Calculated properties

ordered Cs0.5K0.5GaO2 [Pbca, orthorhombic]
functional: hybrid DFT (HSE06)
computed direct gap Eg^dir: 4.76 eV

Ir2S3 [Pbcn]
functional: hybrid DFT (HSE06)
computed direct gap Eg^dir: 1.82 eV
computed electronic band gap Eg with SOC included: 1.70 eV